GaN, nearest-neighbor Sn$_\text{Ga}$–V$_\text{N}$ pair, charge +1, spin 1/2, about C1 symmetry, nucleus: Ga with 3 N at 1.92 to 1.94 Å, 3.4 Å from the atom with the most spin by PBEsol on HSE06 geometries → ⁶⁹Ga quadrupole coupling constant 49.4 MHz, net spin within the atom's Voronoi cell 0.112 electrons